1. Ba1 Cu2 Rh1 (R3̄m): hybrid DFT (HSE06) density of states within about 0.2 eV of the Fermi energy 0.370 states/eV per atom, average vF 6.458 10⁵ m/s
2. A15 V₃Au, Au-site Y (Y_Au), substituted fraction x = 1/8: DFT (r2SCAN) density of states within about 0.4 eV of the Fermi energy 1.295 states/eV per atom
3. In3 Mg1 Sr1 (F222): PET-OMat-S (machine-learned potential) volume per atom 28.8 Å³ per atom
4. S6 Sn2 Te1 (P3̄1m), S-site P (P_S), substituted fraction x = 1/18: r2SCAN+D3(BJ) unit-cell edge length a 6.411 Å, c 5.914 Å, ⟨d⟩ from the doped site to its 3 NNs 2.581 Å, atomic volume change ΔΩ/Ω0 -1.265 %
5. La3 N3 O4 Si2 (I4̄m2), neutral vacant La site (Vac_La) (12-fold site), 60-site supercell, all Δμ = 0 relative to the elemental phases: DFT-PBEsol defect formation energy 8.47 eV
6. magnesium germanium nitride(110) surface (I4̄2d), thickness t = 10.0 Å: revTPSS (remark: doubtful: it includes the strain energy of another functional's geometry) specific surface energy 1.83 J m-2
7. Hf4 N4 V1(110) surface (I4/m), thickness t = 19.5 Å: hybrid DFT (HSE06) density of states within about 0.2 eV of the Fermi energy 0.261 states/eV per atom
8. Ba1 Hf1 N4 W1(110) surface (P2₁/m), thickness t = 7.9 Å: DFT-PBEsol specific surface energy 0.90 J m-2
9. ordered SrAg₂Sb₀.₅As₁.₅ (P4̄m2), neutral vacant As site (Vac_As) (8-fold site), 30-site supercell, all Δμ = 0 relative to the elemental phases: OFR2 (remark: doubtful: it includes the strain energy of another functional's geometry) defect formation energy 0.29 eV
10. Al1 Fe5 Ti4 (P4/mmm): DFT (r2SCAN) unit-cell edge length a 2.924 Å, c 14.54 Å, D_calc 6.648 g/cm3, ⟨dNN⟩ 2.506 Å, shortest interatomic contact 2.484 Å
11. Co3 Ta1(100) surface (I4/mmm), thickness t = 7.2 Å: DFT-PBEsol total magnetic moment per atom 0.54 μ_B/atom
12. B1 Rb1 S3(001) surface (P2₁/c), thickness t = 8.4 Å: DFT-PBEsol ionization potential 4.77 eV